Computed values

Within HSE06 on r²SCAN geometries, an O atom (bonded to 1 In, 1 Ga and 2 Zn; 2.95 Å from the defect) at interstitial H (charge -1; as H on metal; nearest metals Ga at 1.7 Å, Zn at 1.8 Å, Ga at 3.1 Å, In at 3.4 Å and In at 3.5 Å) in amorphous InGaZnO4 of low density (4.75 g/cm³) (remark: such values missed their lab check; a learned potential made the glass; usually not the lowest form at this charge) is found to have a NQCC C_Q for ¹⁷O of 2.65 MHz.